Computed values

Q: What does r²SCAN+rVV10 with HSE06 band edges give for the Pnma AlO₂H(100)/P4₂/nmc zirconia(100) interface?
A: The VBO (AlO₂H relative to ZrO₂) is -0.196 eV and the CBO (AlO₂H relative to ZrO₂) is 1.96 eV.

Q: What does r²SCAN+rVV10 give for P6/mmm LaZn₅(0001) on P4₂/mnm magnesium antimonate (101), coincidence cell 2 (remark: this method failed a lab check: work of separation)?
A: The W_sep is 2.86 J m-2.

Q: What does r²SCAN+rVV10 give for Fm3̄m platinum(110) on I4/mmm bismuth oxyselenide (103)?
A: The shortest nearest-neighbour distance across the interface is 2.11 Å and the dipole-induced potential shift at the interface is 0.886 eV.

Q: What does r2SCAN meta-GGA give for Cr3W on amorphous HfO2 (remark: a learned potential made the glass; this method failed a lab check: effective work function on HfO₂)?
A: The metal gate effective work function is 3.90 eV.

Task: estimate the r²SCAN+rVV10 result for Fm3̄m mercuric fluoride (111) on P6₃/mmc tungsten diselenide (0001).
Answer: W_sep 0.410 J m-2, shortest nearest-neighbour distance across the interface 2.96 Å and dipole-induced potential shift at the interface 1.43 eV

Task: estimate the r²SCAN+rVV10 result for R3̄m bismuth(0001) on Fm3̄m calcium sulfide (100) (remark: this method failed a lab check: work of separation).
Answer: W_sep 0.356 J m-2

Task: estimate the r²SCAN+rVV10 with HSE06 band edges result for Pnnm copper diselenide (101) on P4̄m2 CdZnTe₂(100) [zincblende (110)], coincidence cell 4 (remark: this method failed a lab check: a barrier's change between two metals on one substrate).
Answer: Ec − EF at the interface 1.14 eV and EF − Ev at the interface 0.392 eV

Q: What does r²SCAN+rVV10 give for Fm-3m NiSi2(111) on F-43m GaAs(110)?
A: The shortest nearest-neighbour distance across the interface is 2.35 Å and the dipole-induced potential shift at the interface is 0.112 eV.

Task: estimate the r²SCAN+rVV10 result for I4/mmm Y₂BiO₂(103) on Fddd titanium disilicide (010), coincidence cell 3.
Answer: W_sep 1.39 J m-2, shortest nearest-neighbour distance across the interface 1.98 Å and contact potential difference Φ(Y₂BiO₂) − Φ(TiSi₂) -0.906 eV

Q: What does r²SCAN+rVV10 with HSE06 band edges give for the vanadium diselenide/titanium trisulfide monolayer contact (remark: this method failed a lab check: a barrier's change between two contacts, against spectra)?
A: The Ec − EF at the interface is 0.504 eV and the EF − Ev at the interface is 0.612 eV.

Task: estimate the r2SCAN meta-GGA result for Ca₂Sn₃O₈ in R3̄m, #166.
Answer: B0 121 GPa

Task: estimate the r²SCAN+rVV10 result for Fm-3m Cu(110) on R-3m CaUO4(10-11).
Answer: shortest nearest-neighbour distance across the interface 1.91 Å and dipole-induced potential shift at the interface 0.760 eV

Task: estimate the r²SCAN+rVV10 result for copper(001) deposited on tantalum nitride (101̄0) (tungsten carbide structure).
Answer: W_sep 2.11 J m-2, work of adhesion (lesser of the work of separation and twice the metal surface energy) 2.11 J m-2, equilibrium contact angle 87.6 degrees and interfacial spacing d 1.90 Å

Task: estimate the r²SCAN+rVV10 result for R3̄m KErS₂(101̄4) on P4̄m2 Ga₂AsP(100) [zincblende (110)].
Answer: W_sep 0.686 J m-2, shortest nearest-neighbour distance across the interface 2.41 Å and dipole-induced potential shift at the interface -1.34 eV

Task: estimate the r²SCAN+rVV10 result for Fm3̄m platinum(110) on Pnnm Pd₂B(110).
Answer: W_sep 3.47 J m-2, shortest nearest-neighbour distance across the interface 1.99 Å and contact potential difference Φ(Pt) − Φ(Pd₂B) 1.06 eV

Q: What does HSE06+SOC give for the GaAsSb (Sb fraction 0.75)/InGaSb (In fraction 0.0625) heterojunction on a (110) InAs substrate?
A: The CBO (In₀.₀₆₂₅Ga₀.₉₃₇₅Sb relative to GaAs₀.₂₅Sb₀.₇₅) is 0.347 eV, the VBO (GaAs₀.₂₅Sb₀.₇₅ relative to In₀.₀₆₂₅Ga₀.₉₃₇₅Sb) is -0.127 eV, the theoretical band gap Eg of GaAs₀.₂₅Sb₀.₇₅ is 0.314 eV and the theoretical band gap Eg of In₀.₀₆₂₅Ga₀.₉₃₇₅Sb is 0.534 eV.

Task: estimate the r2SCAN meta-GGA result for lead in silver at 700 K.
Answer: Gibbs free energy of grain boundary segregation -0.283 eV, segregation energy at the most favourable site -0.535 eV and ΔV per solute atom 10.4 Å^3

Task: estimate the r²SCAN+rVV10 result for P63/mmc MoS2(0001) on R-3c LaAlO3(0001).
Answer: W_sep 0.381 J m-2, shortest nearest-neighbour distance across the interface 2.99 Å and dipole-induced potential shift at the interface 0.0764 eV

Task: estimate the r²SCAN+rVV10 result for Ia3̄ dysprosium oxide (110) on R3m germanium telluride (112̄0).
Answer: W_sep 0.842 J m-2, shortest nearest-neighbour distance across the interface 1.85 Å and dipole-induced potential shift at the interface -1.69 eV

Q: What does r²SCAN+rVV10 with HSE06 band edges give for P63/mmc Cr2AlC(0001) on P4/nmm ThOS(001) (remark: this method failed a lab check: a barrier's change between two metals on one substrate)?
A: The Ec − EF at the interface is -0.172 eV and the EF − Ev at the interface is 2.02 eV.

Task: estimate the r²SCAN+rVV10 result for Fd-3m LaPt2(111) on Pm-3m VIr3(111).
Answer: W_sep 3.82 J m-2, shortest nearest-neighbour distance across the interface 2.72 Å and contact potential difference Φ(LaPt₂) − Φ(VIr₃) -1.50 eV

Q: What does r2SCAN meta-GGA give for Ag2SiO3 in P212121 (remark: the crystal is unstable)?
A: The energy released upon reaction with solid Ni is 2.57 eV per Ni atom.

Q: What does r²SCAN with HSE06 band edges give for Mo on ZnS(001) (remark: this method failed a lab check: a barrier's change between two contacts on one III–V crystal; this method failed a lab check: a barrier's change between two nitrides or other such compounds on Si or Ge)?
A: The Ec − EF at the interface is 1.14 eV and the EF − Ev at the interface is 2.22 eV.

Task: estimate the r²SCAN+rVV10 result for P6₃/mmc magnesium(0001) on P2₁/c lanthanum tantalate (100) (remark: this method failed a lab check: work of separation).
Answer: W_sep 0.669 J m-2

Task: estimate the r²SCAN+rVV10 with HSE06 band edges result for P63/mmc Ti3Al(0001) on P63/mmc MoSe2(0001) (remark: this method failed a lab check: a barrier's change between two metals on one substrate).
Answer: Ec − EF at the interface 0.646 eV and EF − Ev at the interface 0.756 eV

Q: What does r²SCAN+rVV10 with HSE06 band edges give for MgI2 on PtSSe?
A: The CBO (MgI₂ relative to PtSSe) is 1.36 eV.

Task: estimate the r²SCAN+rVV10 result for I4₁/amd tin(100) on P6̄m2 tantalum nitride (101̄0), coincidence cell 2.
Answer: W_sep 0.976 J m-2, shortest nearest-neighbour distance across the interface 2.33 Å and contact potential difference Φ(Sn) − Φ(TaN) -1.35 eV

Task: estimate the r²SCAN+rVV10 with HSE06 band edges result for I4/mcm Ta2Ni(110) on P63/mmc Na3P(0001), fit 2 (remark: this method failed a lab check: a barrier's change between two metals on one substrate).
Answer: Ec − EF at the interface -0.386 eV and EF − Ev at the interface 1.54 eV

Q: What does r²SCAN+rVV10 give for Fd3̄m YRh₂(111) on Pm3̄m TbHg(111), coincidence cell 2?
A: The W_sep is 3.94 J m-2, the shortest nearest-neighbour distance across the interface is 2.73 Å and the contact potential difference Φ(YRh₂) − Φ(TbHg) is 0.619 eV.

Task: estimate the r²SCAN+rVV10 result for I4₁/amd tin(100) on C2/c tantalum pentoxide (100) (remark: this method failed a lab check: work of separation).
Answer: W_sep 0.461 J m-2

Task: estimate the r²SCAN+rVV10 with HSE06 band edges result for the Fdd2 Ba₃P₄(110)/Pmc2₁ InGaN₂(010) [wurtzite (10-10)] interface.
Answer: VBO (Ba₃P₄ relative to InGaN₂) 1.66 eV and CBO (Ba₃P₄ relative to InGaN₂) 1.14 eV

Task: estimate the r2SCAN meta-GGA result for Pt₃Fe in contact with a-Al₂O₃ (remark: a learned potential made the glass; this method failed a lab check: effective work function on HfO₂).
Answer: metal gate effective work function 5.13 eV